Computed values

Compound  Space group  Method  Remark  Result  observed
TlThF5  P-1  DFT-HSE06  -  theoretical lowest direct bandgap 5.81 eV  -
LaZnPO  P4/nmm  DFT-r2SCAN  -  theoretical lowest direct bandgap 0.91 eV  band gap = 1.5 eV (approximate)
Ag2ZrF8  I422  DFT-HSE06  -  theoretical lowest direct bandgap 3.19 eV  -
K2ThI6  P-31m  DFT-HSE06  -  theoretical lowest direct bandgap 4.39 eV  -
RbSiON  Pca2_1  DFT-HSE06  -  theoretical lowest direct bandgap 5.37 eV  -
Li5BeAsS2  P3m1  DFT-HSE06  -  theoretical lowest direct bandgap 3.58 eV  -
bismuth oxide  Pnma  DFT-HSE06  -  theoretical lowest direct bandgap 3.34 eV  Bi2O3 (β, tetragonal, P-421c): band gap = 2.58 eV
CdIn2SeS3  Imm2  DFT-HSE06  -  theoretical lowest direct bandgap 1.78 eV  -
potassium arsenide  P6/mmm  DFT-HSE06  -  theoretical lowest direct bandgap 0.24 eV; calculated density 1.59 g cm⁻³  K3As (hexagonal, P63/mmc): density = 2.14 g/cm³ (calculated from crystal structure)
OsInGa2  P42nm  DFT-HSE06  -  theoretical lowest direct bandgap 1.47 eV  -
2H-lead iodide  P-3m1  optB86b-vdW  -  theoretical lowest direct bandgap 2.16 eV  band gap = 2.57 eV (hexagonal)
Ba4Zr5O8N4  I4/mmm  DFT-HSE06  -  theoretical lowest direct bandgap 2.34 eV  -
Bi2Al5Se8Br5  P3m1  DFT-HSE06  -  theoretical lowest direct bandgap 1.87 eV  -
Cs4Sb2Br3Cl9  Amm2  HSEsol  -  theoretical lowest direct bandgap 0.68 eV; calculated density 3.78 g cm⁻³  -
strontium hexafluorotitanate  Fm-3m  r²SCAN0  -  theoretical lowest direct bandgap 8.52 eV; calculated density 2.67 g cm⁻³; energy relative to competing phases -73 meV/atom  -
Cs3TbS3  C2/m  DFT-HSE06  4f levels left out  theoretical lowest direct bandgap 3.39 eV  -
FePS  P2_1/c  DFT-r2SCAN  -  theoretical lowest direct bandgap 1.28 eV  -
MgAgAs-type ErNiSb  -  r²SCAN+rVV10  4f levels left out  theoretical lowest direct bandgap 1.34 eV  -
NaCuS  Cmcm  DFT-HSE06  -  theoretical lowest direct bandgap 3.31 eV  -
K3OI  P63/mmc  DFT-PBE  -  theoretical lowest direct bandgap 0.75 eV  -
Fe7O8  Immm  r²SCAN+U  -  theoretical lowest direct bandgap 1.03 eV  -
SrIn2As2  P6_3/mmc  DFT-HSE06  -  theoretical lowest direct bandgap 0.27 eV  -
Sr5Cr4O9  I-4m2  DFT-r2SCAN  -  theoretical lowest direct bandgap 1.14 eV  -
Cs3Er2Sb3  Cmcm  DFT-HSE06  4f levels left out  theoretical lowest direct bandgap 1.23 eV  -
LuBiF6  P-6  DFT-HSE06  -  theoretical lowest direct bandgap 7.19 eV; calculated density 7.33 g cm⁻³; energy relative to competing phases 29 meV/atom  -
K3Sb2(NO3)2F7  C2/m  r²SCANh  -  theoretical lowest direct bandgap 4.70 eV; theoretical band gap with SOC 4.68 eV; calculated density 3.43 g cm⁻³; energy relative to competing phases 121 meV/atom  -
Cs2FeO(SO4)F  P2_1/m  r²SCAN+U  -  theoretical lowest direct bandgap 2.48 eV  -
CsNaSnSe3  Cmcm  DFT-HSE06  -  theoretical lowest direct bandgap 1.47 eV  -
TlCl  Pm-3m  r²SCAN+rVV10  -  theoretical lowest direct bandgap 2.36 eV  smallest direct gap = 3.42 eV
CsTlO2  R-3m  DFT-r2SCAN  -  theoretical lowest direct bandgap 1.50 eV  -
YMgCuP2  P3m1  DFT-HSE06  -  theoretical lowest direct bandgap 1.96 eV  -
PbCuO2  Pmma  DFT-r2SCAN  -  theoretical lowest direct bandgap 0.18 eV  -